formula, system, method, remark, result
pristine TiN(100), "F atom (in F5W; bonded to W, and to Ti of the surface; one of 4 alike) of the adsorbed product of the step WF6 → WF5* + F*, surface coverage 0.86 nm⁻²", r2SCAN ΔSCF on r2SCAN+rVV10 geometries, not checked against measurements; the program warned about the relaxation's electronic state; the product may have lower forms, "ΔBE(F 1s) vs. F bonded to W in WF6(g) (adsorbate-free surface work function Φ added) -5.58 eV; F 1s BE shift, initial-state part (adsorbate-free surface WF added, reference: F bonded to W in gas-phase WF6) -3.07 eV; electronic relaxation part of the work-function-corrected fluorine 1s XPS shift vs. F attached to W in WF6 vapour (Φ of the adsorbate-free surface added) -2.51 eV"
clean m-HfO2(001), "F atom (in C5HF6O2; bonded to C; F-C 1.32 Å; one of 2 alike) of reacted hexafluoroacetylacetone (enol) (split into C5HF6O2 (on Hf and O) and H (on O)), surface coverage 0.95 nm⁻²", r2SCAN ΔSCF on r2SCAN+rVV10 geometries, "not checked against measurements; the surface is metastable, as it has a lower form; other products may be lower", "core-level F 1s binding-energy shift (relative to F bonded to C in gaseous Hhfac, F-C 1.35 Å) -1.01 eV; initial-state part of the F 1s shift (relative to F bonded to C in gaseous Hhfac, F-C 1.35 Å) 0.02 eV; final-state (screening) part of the F 1s shift (relative to F bonded to C in gaseous Hhfac, F-C 1.35 Å) -1.03 eV"
α-cristobalite SiO2 (101) with silanol number αOH = 4.9 nm⁻² (single silanols), "F atom (bonded to Si of the surface) of adsorbed atomic F, surface coverage 0.61 nm⁻²", PBEsol ΔSCF on r2SCAN+rVV10 geometries, "not checked against measurements; at best metastable, as a reacted form is lower; a bond of the surface opens", "EB(F 1s) − EB(F 1s, F bonded to H in HF gas) -2.01 eV"
"bare, unpassivated (0001) surface of the α polymorph of Al2O3", "F atom (bonded to Ta, and to Al of the surface; one of 3 alike) of intact adsorbed TaF5, surface coverage 0.73 nm⁻²", PBEsol ΔSCF on r2SCAN+rVV10 geometries, not checked against measurements, F 1s binding energy shift with respect to the mean F bonded to Ta in the free TaF5 molecule (5 atoms) -1.74 eV
4H-SiC, "germanium–fluorine complex (GeSi–FC), 4H polytype, charge +1, on the C site with 4 Si at 1.89 Å and the Si site with 4 C at 1.89 to 1.90 Å, atom: F with 2 Si at 1.79 to 1.80 Å, part of the defect", r2SCAN ΔSCF, "such values missed their lab check, which had only other elements", "F 1s core-level binding energy shift relative to substitutional F on the C site in charge state +1 0.00 eV; F 1s BE shift due to initial-state effects, relative to the F-on-C defect at q = +1 -0.01 eV; final-state component of the F 1s CLS (vs. F_C with q = +1) 0.01 eV"
hydroxylated bixbyite In2O3(111) surface with 3.4 bridging OH groups per nm², "F atom (in F5W; bonded to W; F-W 1.89 Å) of the adsorbed product of the step O-H* + WF6 → O-WF5* + HF, surface coverage 0.56 nm⁻²", r2SCAN ΔSCF on r2SCAN+rVV10 geometries, "not checked against measurements; the product may have lower forms; less sure, as electrons probably drifted into a level that the hole pulls down", "EB(F 1s) − EB(F 1s, F bonded to W in WF6 gas) -3.80 eV; electronic relaxation part of the fluorine 1s XPS shift, referenced to F attached to W in WF6 vapour -1.16 eV"
"W(110), with half a layer of O in threefold hollows (2×1)", "F atom (in F5Mo; bonded to Mo; F-Mo 1.82 Å) of reacted MoF6 (split into F5Mo (on O and W) and F (on W)), coverage 0.88 per nm²", r2SCAN ΔSCF on r2SCAN+rVV10 geometries, not checked against measurements; other products may be lower, "ΔBE(F 1s) vs. F bonded to Mo in MoF6(g) (adsorbate-free surface work function Φ added) -3.68 eV; F 1s BE shift, initial-state part (adsorbate-free surface WF added, reference: F bonded to Mo in gas-phase MoF6) -0.64 eV; electronic relaxation part of the work-function-corrected fluorine 1s XPS shift vs. F attached to Mo in MoF6 vapour (Φ of the adsorbate-free surface added) -3.04 eV"
(100)-oriented Si0.5Ge0.5 in the 2×1 dimer reconstruction with one chemisorbed H at every dimer atom, "F atom (in C4F6; bonded to C; F-C 1.34 Å; one of 3 alike) of reacted hexafluorobutadiene (inserted into a surface Ge-Si bond), surface coverage 0.82 nm⁻²", PBEsol ΔSCF on r2SCAN+rVV10 geometries, not checked against measurements; one random arrangement of the alloy; other products may be lower, "core-level F 1s binding-energy shift (relative to F bonded to C in gaseous C4F6, a weighted mean over 6 such atoms) -2.06 eV"
pristine GaN(10-10), "F atom (bonded to W; F-W 1.95 Å; one of 2 alike) of intact adsorbed WF6, surface coverage 1.01 nm⁻²", PBEsol ΔSCF on r2SCAN+rVV10 geometries, "not checked against measurements; partly dissociated, with a bond stretched by over 18%; less sure, as electrons probably drifted into a level that the hole pulls down", "EB(F 1s) − EB(F 1s, F bonded to W in WF6 gas) -3.57 eV"
fluorite CaF2, "fluorine–lanthanum complex (F_i–La_Ca), charge 0, atom: F with 3 Ca at 2.38 to 2.42 Å and 1 La at 2.46 Å, 2.5 Å from the defect", HSE06 ΔSCF on r2SCAN geometries, "such values missed their lab check, which had only other elements", binding-energy shift of the F 1s photoemission peak from its position in the defect-free material 0.30 eV
wurtzite BeO, "fluorine–boron complex (FO–BBe), charge 0, atom: F with 3 Be at 1.66 to 1.72 Å, part of the defect", PBEsol ΔSCF on r2SCAN geometries, "such values missed their lab check, which had only other elements", F 1s core-level binding energy shift relative to substitutional F on the O site in charge state +1 -1.05 eV
bare TiO2 anatase (101) surface, "F atom (bonded to Ti of the surface) of reacted SiF4 (split into F3Si (on O and Ti) and F (on Ti)), surface coverage 0.86 nm⁻²", PBEsol ΔSCF on r2SCAN+rVV10 geometries, not checked against measurements; other products may be lower, "EB(F 1s) − EB(F 1s, F bonded to Si in SiF4 gas) -5.18 eV"